Calculated properties

Calculations on the loss of one F atom from adsorbed TiF₂ to the N/Ti-terminated TiN(100) surface, leaving TiF* and F* with harmonic transition-state theory on optB88-vdW//rev-vdW-DF2 (remark: the same calculation in rev-vdW-DF2 missed its lab check on barriers) yield a log10 of the rate constant of the forward reaction in s⁻¹ at 200 °C of -3.1, a log10 of the rate constant of the forward reaction in s⁻¹ at 300 °C of -0.2, a log10 of the rate constant of the forward reaction in s⁻¹ at 400 °C of 1.8 and a log10 of the reverse rate coefficient in s⁻¹ per surface site at 300 °C, for unit coverages of the reacting species of 12.4.
Calculations on the reaction RuCl2(CO)3* + SiH3* → RuCl(CO)3* + SiH3Cl* on Ru(0001) with harmonic transition-state theory on r2SCAN+rVV10//rev-vdW-DF2 (remark: the same calculation in rev-vdW-DF2 missed its lab check on barriers; only an estimate, as no saddle converged; a reactant or product has no intact minimum) yield a log10 of the forward rate constant in s⁻¹ at 200 °C, per site at unit coverages of 1.6, a log10 of the forward rate constant in s⁻¹ at 300 °C, per site at unit coverages of 3.4 and a log10 of the forward rate constant in s⁻¹ at 400 °C, per site at unit coverages of 4.7.
With harmonic transition-state theory on r2SCAN+rVV10//rev-vdW-DF2, we obtain for loss of one H atom from adsorbed N(CH₃)₃ to the surface, forming CH₃N(CH₂)CH₃* and H*, on Al-terminated Al₃Ta(110) (remark: the same calculation in rev-vdW-DF2 missed its lab check on barriers) a log10 of the rate constant of the forward reaction in s⁻¹ at 200 °C of -2.3, a log10 of the rate constant of the forward reaction in s⁻¹ at 300 °C of 0.3, a log10 of the rate constant of the forward reaction in s⁻¹ at 400 °C of 2.2 and a log10 of the reactive sticking probability at 300 °C of -6.8.
Calculations on the reaction Rh(acac)3* → Rh(CH3C(O)CHC(CH2)O)(acac)2* + H* on Rh(111) precovered with 5.1 H per nm² (1.57 nm² cell, acac: acetylacetonate) with harmonic transition-state theory on rev-vdW-DF2 (remark: this method missed its lab check on clean surfaces' barriers; may be too fast, as any rise to the separated fragments isn't counted) yield a log10 of the rate constant of the forward reaction in s⁻¹ at 200 °C of 9.2, a log10 of the rate constant of the forward reaction in s⁻¹ at 300 °C of 9.8 and a log10 of the rate constant of the forward reaction in s⁻¹ at 400 °C of 10.2.
With harmonic transition-state theory on RPBE//rev-vdW-DF2, we obtain for dissociation of adsorbed H₂ into 2 adsorbed H atoms on Mo(110) at a Br precoverage of 3.6 nm⁻² (surface cell area 1.12 nm²) a log10 of the rate constant of the forward reaction in s⁻¹ at 200 °C of 12.8, a log10 of the rate constant of the forward reaction in s⁻¹ at 300 °C of 12.9, a log10 of the rate constant of the forward reaction in s⁻¹ at 400 °C of 12.9, a log10 of the reverse rate coefficient in s⁻¹ per surface site at 300 °C, for unit coverages of the reacting species of 5.1 and a log10 γ (reaction probability per gas-phase collision with the surface, no blocking by the layer, 300 °C) of -0.9.
With harmonic transition-state theory on optB88-vdW//rev-vdW-DF2, we obtain for the reaction hfac* + HI* → Hhfac* + I* on Ir(111) (Hhfac: hexafluoroacetylacetone (enol), hfac: hexafluoroacetylacetonate) (remark: the same calculation in rev-vdW-DF2 missed its lab check on barriers) a log10 of the forward rate constant in s⁻¹ at 200 °C, per site at unit coverages of 12.3, a log10 of the forward rate constant in s⁻¹ at 300 °C, per site at unit coverages of 12.3, a log10 of the forward rate constant in s⁻¹ at 400 °C, per site at unit coverages of 12.2 and a log10 of the reverse rate coefficient in s⁻¹ per surface site at 300 °C, for unit coverages of the reacting species of -0.4.
With harmonic transition-state theory on r2SCAN+rVV10//rev-vdW-DF2, we obtain for the reaction Al(acac)(CH3)* → Al(acac)* + CH3* on Al/Co-terminated CoAl(110) (acac: acetylacetonate) (remark: the same calculation in rev-vdW-DF2 missed its lab check on barriers; the program warned about an electronic state; the slab's lower magnetic state isn't used) a log10 of the rate constant of the forward reaction in s⁻¹ at 200 °C of 8.5, a log10 of the rate constant of the forward reaction in s⁻¹ at 300 °C of 9.5 and a log10 of the rate constant of the forward reaction in s⁻¹ at 400 °C of 10.3.
Calculations on the reaction SiICH3* → CH3* + SiI* on Si-terminated tetragonal WSi2(112) with harmonic transition-state theory on rev-vdW-DF2 (remark: this method missed its lab check on barriers; the surface itself rearranges; a much lower path may exist) yield a log10 of the rate constant of the forward reaction in s⁻¹ at 200 °C of -0.2, a log10 of the rate constant of the forward reaction in s⁻¹ at 300 °C of 2.0, a log10 of the rate constant of the forward reaction in s⁻¹ at 400 °C of 3.6 and a log10 of the reverse rate coefficient in s⁻¹ per surface site at 300 °C, for unit coverages of the reacting species of 0.4.
With harmonic transition-state theory on optB88-vdW//rev-vdW-DF2, we obtain for acac ligand loss from Al(acac)* to give Al* + acac* on Cu(111) (acac: acetylacetonate) (remark: the same calculation in rev-vdW-DF2 missed its lab check on barriers) a log10 of the rate constant of the forward reaction in s⁻¹ at 200 °C of -11.5, a log10 of the rate constant of the forward reaction in s⁻¹ at 300 °C of -7.2, a log10 of the rate constant of the forward reaction in s⁻¹ at 400 °C of -4.2 and a log10 of the reverse rate coefficient in s⁻¹ per surface site at 300 °C, for unit coverages of the reacting species of 12.3.
Calculations on loss of one Cl atom from adsorbed Al(C₂H₅)₂Cl to the surface, forming Al(C₂H₅)₂* and Cl*, on Al-terminated RuAl(100) with harmonic transition-state theory on r2SCAN+rVV10//rev-vdW-DF2 (remark: the same calculation in rev-vdW-DF2 missed its lab check on barriers; the saddle has no imaginary mode on a rigid slab) yield a log10 of the rate constant of the forward reaction in s⁻¹ at 200 °C of 6.3, a log10 of the rate constant of the forward reaction in s⁻¹ at 300 °C of 7.5, a log10 of the rate constant of the forward reaction in s⁻¹ at 400 °C of 8.4, a log10 of the reverse rate coefficient in s⁻¹ per surface site at 300 °C, for unit coverages of the reacting species of 12.3 and a log10 of the reactive sticking probability at 300 °C of 0.0.
With harmonic transition-state theory on optB88-vdW//rev-vdW-DF2, we obtain for cleavage of nitrogen from surface-bound CH₃N, with CH₃ and N both staying adsorbed, on θ-CuAl₂(001) terminated by aluminum (remark: the same calculation in rev-vdW-DF2 missed its lab check on barriers) a log10 of the rate constant of the forward reaction in s⁻¹ at 200 °C of -3.6, a log10 of the rate constant of the forward reaction in s⁻¹ at 300 °C of -0.6, a log10 of the rate constant of the forward reaction in s⁻¹ at 400 °C of 1.6 and a log10 of the reverse rate coefficient in s⁻¹ per surface site at 300 °C, for unit coverages of the reacting species of -4.2.
Calculations on the reaction Ti(C2H5)(CH3)Cl2* → Ti(C2H4)(CH3)Cl2* + H* on Al-terminated γ-TiAl(110) with harmonic transition-state theory on optB88-vdW//rev-vdW-DF2 (remark: the same calculation in rev-vdW-DF2 missed its lab check on barriers; further bonds break past the saddle) yield a log10 of the rate constant of the forward reaction in s⁻¹ at 200 °C of 3.3, a log10 of the rate constant of the forward reaction in s⁻¹ at 300 °C of 4.9, a log10 of the rate constant of the forward reaction in s⁻¹ at 400 °C of 6.1 and a log10 of the reverse rate coefficient in s⁻¹ per surface site at 300 °C, for unit coverages of the reacting species of 4.9.